DFT results

Task: estimate the r2SCAN result for Pt6InAl in #123.
Answer: elastic constant (C11) 301 GPa, elastic constant (C12) 203 GPa, elastic constant (C13) 191 GPa, elastic constant (C33) 307 GPa, elastic constant (C44) 93.6 GPa and elastic constant (C66) 97.0 GPa

Q: What does r2SCAN+rVV10 give for Ag2SnTe3 in #9?
A: The elastic constant (C46) is -4.7 GPa.

Q: What does r2SCAN give for CaPtGa in #189?
A: The elastic constant (C11) is 113 GPa, the elastic constant (C12) is 63.4 GPa, the elastic constant (C13) is 85.9 GPa, the elastic constant (C33) is 111 GPa and the elastic constant (C44) is 45.0 GPa.

Task: estimate the r2SCAN result for CoRu4Ir in #38.
Answer: elastic constant (C11) 619 GPa, elastic constant (C12) 174 GPa, elastic constant (C13) 182 GPa, elastic constant (C22) 567 GPa, elastic constant (C23) 194 GPa and elastic constant (C33) 554 GPa

Q: What does r2SCAN+rVV10 give for BaLaAuSe3 in Cmcm?
A: The elastic constant (C11) is 99.5 GPa, the elastic constant (C12) is 37.8 GPa, the elastic constant (C13) is 22.0 GPa, the elastic constant (C22) is 66.4 GPa, the elastic constant (C23) is 32.0 GPa and the elastic constant (C33) is 89.2 GPa.

Task: estimate the r2SCAN result for Sc2ZrSnB in #123.
Answer: elastic constant (C11) 221 GPa, elastic constant (C12) 35.7 GPa, elastic constant (C13) 33.3 GPa, elastic constant (C33) 255 GPa, elastic constant (C44) 68.8 GPa and elastic constant (C66) 69.8 GPa

Task: estimate the r2SCAN+U result for manganostibite (Mn7SbO8(AsO4)).
Answer: elastic constant (C44) 54.3 GPa, elastic constant (C55) 52.3 GPa and elastic constant (C66) 34.6 GPa

Q: What does r2SCAN give for Chevrel phase HoMo6S8?
A: The elastic constant (C15) is 4.9 GPa.